At the r2SCAN+D4 level, an atomically thin sheet of BiSbTe3 in No. 160 (3 layers) (remark: doubtful) shows a conduction band minimum below the vacuum level of 4.4 eV.

At the DFT-LDA level, the (11-20) surface of Mg2AsI in R3m (4.4 Å film) shows a conduction band minimum below the vacuum level of 3.7 eV.